Simulation summary

## W2Rh9Zn in P4/mmm, Ga substituting for Zn, 1 in 4
r2SCAN meta-GGA results
DOS within ~0.4 eV of EF: 0.693 states/eV per atom

## RuZnSn4 in I4/mcm, neutral Ru-on-Zn antisite, 24-atom cell
DFT (PBEsol) results
DOS within ~0.4 eV of EF: 0.352 states/eV per atom

## MnCo5Ge3 in P63/mcm, #193, Zn_Co (11-fold site), 1 in every 20 substituted
r2SCAN meta-GGA results
remark: not the ground state; doubtful: the cells may differ in a second way, such as a distortion that only some of them made, so their differences needn't come from the stated change
DOS within ~0.4 eV of EF: 0.660 states/eV per atom
electron spin polarization in an energy window around EF: -35.85 %
net spin magnetisation per cell: 32.4 μ_B

## Sn5Ge4Si3 in Cm, #8, V_Ge^0 (next to 2 Ge and 2 Si), periodic cell with 36 atoms
r2SCAN meta-GGA results
DOS within ~0.4 eV of EF: 0.158 states/eV per atom

## La2Ga2Sn in P4/mbm, #127, Al_Ga, 1 in every 12 substituted
HSE03 results
DOS within ~0.4 eV of EF: 0.467 states/eV per atom

## rock-salt titanium mononitride, Sc_Ti, 12.5% Sc doping
r2SCAN meta-GGA results
DOS within ~0.4 eV of EF: 0.405 states/eV per atom

## BaMgCu2 in R-3m, #166, Ga_Mg, 1 in every 8 substituted
HSE06 hybrid DFT results
DOS within ~0.4 eV of EF: 0.459 states/eV per atom

## HfZnGa2 in P4/mmm, #123
TM results
DOS within ~0.4 eV of EF: 0.267 states/eV per atom

## Ca5Ga3 in Fmmm, #69, Sr_Ca (4-fold site), 1 in every 20 substituted
HSE06 hybrid DFT results
DOS within ~0.4 eV of EF: 0.544 states/eV per atom

## TiV3C2P2 in P3m1, #156, v_P^0 (next to 3 Ti and 3 V), periodic cell with 32 atoms
HSEsol results
DOS within ~0.4 eV of EF: 0.355 states/eV per atom

## Ta2CrFe3 in R-3m, #166
r2SCAN meta-GGA results
DOS within ~0.4 eV of EF: 0.807 states/eV per atom
electron spin polarization in an energy window around EF: 32.04 %
largest local magnetic moment (spin contribution): 2.325 μ_B

## La4Sb3O4 in C2, #5, V_La^0 (site 3 of 3), periodic cell with 33 atoms
HISS results
DOS within ~0.4 eV of EF: 0.159 states/eV per atom

## tantalum diselenide in Cm, #8
mTASK results
DOS within ~0.4 eV of EF: 0.496 states/eV per atom

## In8N3Sb5 in Cm
HSE06 hybrid DFT results
DOS within ~0.4 eV of EF: 0.159 states/eV per atom

## Ta5Mo in C2/m, Hf substituting for Ta (site 3 of 3), 1 in 20
r2SCAN+D3(BJ)-ATM results
DOS within ~0.4 eV of EF: 1.033 states/eV per atom

## ZrRh6Ge4 in P-6m2, #187, Sn_Ge (6-fold site), 25% Sn doping
DFT (PBEsol) results
DOS within ~0.4 eV of EF: 0.476 states/eV per atom

## Ta3TiV4Si4 in I4mm
DFT (PBEsol) results
DOS within ~0.4 eV of EF: 0.529 states/eV per atom

## YRuGa3 in Pm-3m, #221
HISS results
DOS within ~0.4 eV of EF: 0.309 states/eV per atom

## Y2HfPt3Si4 in P-4m2, #115
r2SCAN meta-GGA results
DOS within ~0.4 eV of EF: 0.307 states/eV per atom

## Bi2Te3-type diindium tritelluride, Hg_In, 1 in every 14 substituted
rVV10 results
DOS within ~0.4 eV of EF: 0.442 states/eV per atom

## Sr3Au2Al7 in C2/m, #12, Sn_Al (7-fold site), 1 in every 21 substituted
DFT (PBEsol) results
DOS within ~0.4 eV of EF: 0.414 states/eV per atom

## rhombohedral perovskite LaCuO3, Ni_Cu, 1 in every 8 substituted
r2SCAN meta-GGA results
DOS within ~0.4 eV of EF: 0.231 states/eV per atom

## aluminum diboride in P6/mmm, #191, Pd_Al, 1 in every 24 substituted
r2SCAN meta-GGA results
DOS within ~0.4 eV of EF: 0.128 states/eV per atom

## HfCoIn5 in P4/mmm, neutral In vacancy (12-fold site), 28-atom cell
r2SCAN meta-GGA results
DOS within ~0.4 eV of EF: 0.423 states/eV per atom

## Sc3Zn2Ga in P4/mmm, #123
DFT-LDA results
DOS within ~0.4 eV of EF: 0.761 states/eV per atom

## Ta2WMo5N8 in P3m1, #156, vanadium-on-Mo substitution (site 4 of 5), 6.67% V doping
r2SCAN meta-GGA results
DOS within ~0.4 eV of EF: 0.341 states/eV per atom

## EuCo2Si2 in I4/mmm
HSE06 hybrid DFT results
DOS within ~0.4 eV of EF: 0.309 states/eV per atom
electron spin polarization in an energy window around EF: 25.38 %
largest local magnetic moment (spin contribution): 6.904 μ_B

## VMoMn4 in F-43m, #216, Fe_Mn, 1 in every 16 substituted
HSE06 hybrid DFT results
DOS within ~0.4 eV of EF: 0.811 states/eV per atom

## Sr2Ca6IrPd in Fm-3m, neutral Sr-on-Ca antisite, 40-atom cell
r2SCAN meta-GGA results
DOS within ~0.4 eV of EF: 0.689 states/eV per atom

## Ta2GaC MAX phase, Si_C, 1 in every 8 substituted
optB88-vdW results
DOS within ~0.4 eV of EF: 0.409 states/eV per atom

## La2Au4Ga3Si in C222, #21, Cd_Au (site 1 of 3), 1 in every 12 substituted
HSE06 hybrid DFT results
DOS within ~0.4 eV of EF: 0.387 states/eV per atom

## MoIr3 in P63/mmc, #194
DFT (PBEsol) results
DOS within ~0.4 eV of EF: 0.622 states/eV per atom